{"compound": "polar Pca2_1 Hf0.5Zr0.5O2(001) slab between the (110) faces of two molybdenum electrodes shorted together", "system": "8 cation planes thick, ordered alloy, bcc Mo strained to fit the film, abrupt single-domain model, polarization counted from cubic fluorite, with Mg in place of all the outermost cations and 1 O removed for each outermost cation at its top interface, polarized away from the top interface", "method": "PBEsol on r²SCAN+rVV10 geometries", "remark": "not checked against measurements; the film became distorted at an interface", "out-of-plane electric field in the film (negative if it opposes the polarization) [MV/cm]": -6.2}
{"compound": "polar Pca2_1 Hf0.5Zr0.5O2(001) slab between the (110) faces of two tungsten electrodes shorted together", "system": "8 cation planes thick, ordered alloy, bcc W strained to fit the film, abrupt single-domain model, polarization counted from cubic fluorite", "method": "RPBE on r²SCAN+rVV10 geometries", "remark": "not checked against measurements", "out-of-plane electric field in the film (negative if it opposes the polarization) [MV/cm]": 2.6}